Formula, Symmetry, Case, Functional, Calculated minimum direct band gap [eV]
scheelite-type calcium tungstate, -, strained +3.38% in shear between [110] and [001], mTASK, 5.522
Li10N3Br, "P-6m2, no. 187", -, TASK, 2.659